Computed values

[r2SCAN+rVV10] hydrogenated amorphous silicon carbon nitride (SiCN:H) with 21 at.% H (model composition Si46N32C26H28), reaction Si-C + H2 → Si-H + H-C of one molecule with one Si-C bond, at one 1.9 Å bond picked for a low product, with the attacked Si bonded to 2 N and 2 C, and the leaving C to 3 Si at angles of 110° and 117° to the bond, with the molecule beside it, before it reacts (remark: the glass is a bond-switching model): d(Si–C) between the attacked and leaving atoms = 1.90 angstrom, distance from the molecule-derived attacking H to the attacked Si site = 2.79 angstrom, H(attacking)–H(transferred) distance = 0.75 angstrom, C···H distance (leaving atom to transferred atom) = 2.99 angstrom